Computed values

Nb3AlB4 (space group Pmmm, no. 47) by r2SCAN → electronic DOS at the Fermi energy 0.51 per eV per atom
NiV2Te2O10 (space group P-1, no. 2) by r2SCAN+U → largest spin magnetic moment in an atom-centered sphere 1.69 μB
potassium bismuth double tungstate (space group C2/c, no. 15) by HSE06 → calculated band-gap energy 3.90 eV
Y8PtSe4S3 (space group R-3m, no. 166) by r2SCAN (remark: metallic, and in good metals electrons carry most of the heat) → bulk-to-shear modulus ratio 1.70, longitudinal sound velocity v_L 4.92 km s⁻¹, shear sound velocity 2.82 km s⁻¹, Debye sound velocity v_D 3.14 km s⁻¹, Debye temperature (Θ_D) 327 K, minimum lattice thermal conductivity 0.72 W/m-K
BaMg6Ga4 (space group P-6m2, no. 187) by r2SCAN → N_5d(E_F) of Ba in states/(eV·Ba atom) 0.45, N_4s(E_F) of Ga in states/(eV·Ga atom) 0.042, N_4p(E_F) of Ga in states/(eV·Ga atom) 0.44
Ag2Al5 (space group R-3m) by r2SCAN → Re ε_r at 633 nm wavelength -31, imaginary part of the dielectric function at 633 nm 26
Ba3Mg2Cu2Sb4 (space group P-3m1) by r2SCAN+rVV10 → effective mass of electrons 0.76 m_e
Sr2Pt2Sn (space group C2/c, no. 15) by r2SCAN → elastic constant C44 26.9 GPa, elastic constant C55 38.5 GPa, elastic constant C66 35.8 GPa, elastic constant C15 -9.0 GPa, elastic constant C25 1.6 GPa, elastic constant C35 -8.5 GPa
Er4Ir7Ge6 (space group Im-3m) by r2SCAN → average partial charge on erbium by Bader partitioning 1.73 e, average partial charge on iridium by Bader partitioning -0.98 e, average partial charge on germanium by Bader partitioning -0.01 e
RbAgF3 (space group I4/mcm, no. 140) by r2SCAN → ε_2^inter(0.5 eV) 44, ε_2^inter(0.75 eV) 11, ε_2^inter(1 eV) 4.4, ε_2^inter(1.25 eV) 2.0, ε_2^inter(1.5 eV) 1.2, ε_2^inter(2 eV) 0.82
Ti3V2Mn3 (space group Immm, no. 71) by r2SCAN → elastic constant C44 89.3 GPa, elastic constant C55 57.7 GPa, elastic constant C66 48.8 GPa
C18H12O6Si (space group P-1, no. 2) by r2SCAN+rVV10 → hole effective mass m_h* at 19° to the [1−1−1] axis 4.2 m_e, hole effective mass m_h* at 16° to the [111] axis 15 m_e, hole effective mass m_h* at 14° to the [01−1] axis 35 m_e